We ran r2SCAN+rVV10 and r2SCAN on BaSnS₂ (Pm) (remark: signs depend on the cell's orientation) and found that its piezoelectric stress coefficient (e31) is -0.16 C/m², its piezoelectric stress coefficient (e32) is 0.02 C/m², its piezoelectric stress coefficient (e33) is -0.09 C/m² and its piezoelectric stress coefficient (e35) is -0.26 C/m².
We ran r2SCAN and r2SCAN+rVV10 on BaZnOTe (P6₃mc) and found that its refractive indices for light polarised (across c) is 2.450 and its refractive indices for light polarised (along c) is 2.141.
When Mg₃HfTi₂N₆ (C2/m) is calculated with r2SCAN + spin-orbit coupling (remark: The undoped crystal's own electrons and holes change the coefficient by 10 μV/K or more up to 10¹⁹ per cm³ at 900 K, and the second set's often at heavier doping and lower temperature too. Those values hang on the gap, and on giving electrons and holes the same relaxation time. r2SCAN usually makes a gap too narrow. HSE06 gives these bands a gap of 1.49 eV), the undoped carriers of each sign (600 K) is 2.3e+16 per cm³ and the undoped carriers of each sign (900 K) is 7.8e+17 per cm³.
We ran r2SCAN + spin-orbit coupling on positive charge carriers (holes) in Hg₂ZnSe₃ (Cc) (remark: The undoped crystal's own electrons and holes change the coefficient by 10 μV/K or more up to 10¹⁹ per cm³ at 300 K, up to 10²⁰ at 600 K and up to 10²⁰ at 900 K, and the second set's often at heavier doping and lower temperature too. Those values, of which some even have their sign reversed, hang on the gap, and on giving electrons and holes the same relaxation time. r2SCAN usually makes a gap too narrow. HSE06 gives these bands a gap of 0.47 eV) and found that its highest power factor over relaxation time (with a coefficient of at least 100 microvolt per K, 300 K) is 6.0 ×10¹⁰ W/(m K² s) and its highest power factor over relaxation time (with a coefficient of at least 100 microvolt per K, 600 K) is 26 ×10¹⁰ W/(m K² s).
We ran r2SCAN+rVV10 on BiScSe₃ (R3m) (at 600 K) and found that its median speed (heat carriers along the worst direction) is 1.5 km/s and its median lifetime (heat carriers along the worst direction) is 57 ps.
When YScSe3 (Pnma) (at 600 K) is calculated with r²SCAN, the lattice thermal conductivity is 0.98 W/(m K), the isotopically pure lattice thermal conductivity is 0.99 W/(m K), the lattice thermal conductivity in 100 nm grains is 0.89 W/(m K), the lattice thermal diffusivity is 0.59 mm²/s, the isochoric heat capacity is 1.68 MJ/(m³ K) and the heat capacity weighted anharmonic linewidth percent of frequency is 5.4.
We ran r²SCAN on BaCaGa₄O₈ (P3̄1m) and found that its rms displacement along one axis at 298 K (Ba) is 0.103 Å, its rms displacement along one axis at 298 K (Ca) is 0.079 Å, its rms displacement along one axis at 298 K (Ga) is 0.075 Å and its rms displacement along one axis at 298 K (O) is 0.122 Å.
When ordered SnTe₀.₅Se₁.₅ (Pm) (at 600 K) is calculated with r2SCAN+rVV10, the median speed (heat carriers along the best direction) is 1.9 km/s and the median lifetime (heat carriers along the best direction) is 5.2 ps.